First-principles data

Calculations on tetragonal Ta₄Rh₅In in P4/mmm with hybrid DFT (HSE06) (remark: doubtful: it includes the strain energy of another functional's geometry) yield a ΔHf of -0.62 eV/atom.
With DFT (PBEsol), we obtain for the orthorhombic ordered In₀.₅Ga₀.₅P₀.₅As₀.₅ (010) surface in Pmm2 (film thickness 6.1 Å) a work function of 4.93 eV.
Calculations on a substitutional Ge impurity at the P site (Ge_P) (site 2 of 2) in orthorhombic ordered LaP₀.₇₅Sb₀.₂₅ in Pmmm (1-in-12 replacement) with DFT (r2SCAN) yield a unit-cell parameter a of 4.364 Å, a b of 6.224 Å, a lattice parameter c of 8.800 Å, an average of the 6 shortest interatomic distances from the doping site of 3.157 Å and a change in cell volume per atom of 0.494 %.
With DFT (PBEsol), we obtain for Pt substituting for Pd (site 4 of 4) in Co7Pd4Ni3 in P3m1 (25% Pt) a D(E) averaged from about 0.4 eV below to about 0.4 eV above EF of 1.149 states/eV per atom, a spin polarisation in the vicinity of the Fermi level of -56.28 %, a total magnetic moment per cell of 14.98 μB and a largest local spin magnetic moment μ_spin of 1.848 μB.
Calculations on a substitutional Al impurity at the Si site (Al_Si) (site 3 of 3) in tetragonal ordered Si₀.₅Ge₀.₁Sn₀.₄ in I4̄m2 (1-in-15 replacement) with DFT-LDA yield a calculated largest spacing between adjacent energy levels near the Fermi level of 0.201 eV and a calculated occupied-unoccupied gap of 0.000 eV.
With HSE06+D3, we obtain for rhombohedral ZnS₂C₂O₆F₆ in R3̄ a calculated smallest direct gap of 8.350 eV and a reciprocal of the direction-averaged inverse hole effective mass of 2.982 m₀.
Calculations on the cubic Sc₂Rh₆B (111) surface in Fm3̄m (film thickness 18.3 Å) with DFT (PBEsol) yield a work function of 4.68 eV.
Calculations on a (001)-cut slab of CrAl₂ (thickness ≈ 12 Å, Mg substituted for the outermost Al) with HSEsol yield a calculated band gap Eg of 0.00 eV.
With SOGGA, we obtain for a neutral Pt vacancy (next to 8 Pt, 2 Sb and 2 Zn) in Pt6ZnSb in P4/mmm (32-atom cell) a D(E) averaged from about 0.4 eV below to about 0.4 eV above EF of 0.503 states/eV per atom.
Calculations on the tetragonal Mg₃Sc₄Ru (110) surface in P4/mmm (film thickness 11.4 Å) with DFT (PBEsol) yield a specific surface energy of 1.32 J/m2.
Calculations on tetragonal Pt₅Pd in P4/mmm with GAM yield a D(E) averaged from about 0.2 eV below to about 0.2 eV above EF of 1.977 states/eV per atom.
With PBEsol+DMFT, we obtain for tetragonal BaNb₇O₉ in P4/mmm a largest long-lived d-shell local moment in the paramagnetic state of 0.106 μB and a maximum short-time (τ = 0) d-shell moment of 1.580 μB.
With PET-OMat-S (machine-learned potential), we obtain for orthorhombic Ti₅WRu₆ in Immm (remark: without LO-TO splitting) a highest-frequency Γ mode without LO–TO splitting of 301 cm^-1.
Calculations on the orthorhombic SrCo₂GeN (100) surface in Cmcm (film thickness 3.9 Å) with DFT (r2SCAN) yield a calculated band gap Eg of 0.00 eV.
Calculations on PtTa2S6 in C2/m with rev-vdW-DF2 yield a D(E) averaged from about 0.4 eV below to about 0.4 eV above EF of 0.149 states/eV per atom.
Calculations on the cubic HfCoNiGa (110) surface in F4̄3m (film thickness 6.3 Å) with DFT (PBEsol) yield a D(E) averaged from about 0.2 eV below to about 0.2 eV above EF of 0.734 states/eV per atom and a largest local spin magnetic moment μ_spin of 0.000 μB.
With DFT (PBEsol), we obtain for hexagonal YAgAl in P6̄2m (remark: without LO-TO splitting) a highest-frequency Γ mode without LO–TO splitting of 262 cm^-1.
With DFT-LDA, we obtain for ZrPt2Si2 in P4/nmm a D(E) averaged from about 0.4 eV below to about 0.4 eV above EF of 0.442 states/eV per atom.
Calculations on monoclinic Mo₃Si₄Ge₂ in C2 with vdW-DF3-opt1 yield an energy relative to the composition-weighted average of MoSi₂ and MoGe₂ in their P6222 forms of 23.16 meV atom⁻¹.
Calculations on the orthorhombic CsLi₂Sb (100) surface in Pmmn (film thickness 14.3 Å) with hybrid DFT (HSE06) yield an IP of 3.69 eV.
Calculations on the monoclinic Li₄SeO₅ (001) surface in C2/c (film thickness 3.9 Å) with DFT (PBEsol) yield an IP of 5.37 eV.
Calculations on rhombohedral Ba₂Sr₂Pd₂Au in R3m with DFT (PBEsol) yield a D(E) averaged from about 0.4 eV below to about 0.4 eV above EF of 0.608 states/eV per atom and an energy relative to the composition-weighted average of Sr₄Pd₂Au and Ba₄Pd₂Au in their R3̄m forms of 23.30 meV atom⁻¹.
With DFT (PBEsol), we obtain for tetragonal V₂Pd₃ in I4/mmm (remark: without LO-TO splitting) a highest-frequency Γ mode without LO–TO splitting of 285 cm^-1.
Calculations on monoclinic Ti₃MnO₈ in Cm with DFT (r2SCAN) yield an isotropic shear modulus μ (Hill approximation) of 73.57 GPa, a modulus of elasticity (Hill average) of 196.5 GPa, a largest local spin magnetic moment μ_spin of 2.510 μB, a Poisson's ratio from the Hill-averaged bulk and shear moduli of 0.335, a longitudinal sound speed in the polycrystalline material of 8.718 km s⁻¹ and a polycrystalline transverse sound velocity of 4.341 km s⁻¹.